DFT results

Ac4Ti4O11 (Pm, monoclinic) was studied in r2SCAN+U, where its computed least direct gap equals 0.71 eV and its computed band gap with spin-orbit coupling equals 0.09 eV. SrGaGe (Imm2, orthorhombic) was studied in DFT-r2SCAN, where its permittivity at 633 nm (ε1) equals 6.9 and its permittivity at 633 nm (ε2) equals 9.3. hexagonal BaF2 was studied in r2SCAN shifted to the HSE06 gap, where its onset of direct absorption at 1 per μm equals 8.67 eV, its computed onset above band gap equals 0.68 eV, its onset of direct absorption at 10 per μm equals 8.94 eV, its direct absorption at 589 nm equals 0.00 per μm and its efficiency of an ideal solar cell 0.5 μm thick by direct absorption equals 0.0 %. Ca3Pd7Sb4 (C2/m, monoclinic) was studied in DFT-r2SCAN, where its states at the Fermi level equals 0.39 per eV per atom. Ag2Br13 (P-1, triclinic) was studied in r2SCAN+rVV10, where its nearest neighbours (Br–Br) equals 2.47 Å and its nearest neighbours (Ag–Br) equals 2.55 Å. Ca2TiO4 (I4/mmm, tetragonal) was studied in DFT-r2SCAN, where its bulk modulus equals 155 GPa. Within DFT-r2SCAN, Hf8C3N3S2 (P-3m1, trigonal) is found to have an interband ε2 (3 eV) of 6.4 and an interband ε2 (5 eV) of 6.8. Ca2H3Cl (P-3m1, trigonal) was studied in r2SCAN + SOC, where its valence spin splitting equals 0.00 meV, its valence spin splitting coefficient α equals 0.00 eV Å, its conduction spin splitting equals 0.00 meV and its conduction spin splitting coefficient α equals 0.00 eV Å.